First-principles data

rev-vdW-DF2 with HSE06 band edges gives a P substitutional on O in α-aluminum oxide (atoms exchanged with reservoirs of the pure elements) (remark: not checked against measurements) a formation energy with the Fermi level at midgap of 11.13 eV and a most stable charge state with the Fermi level at midgap of 0.00 e.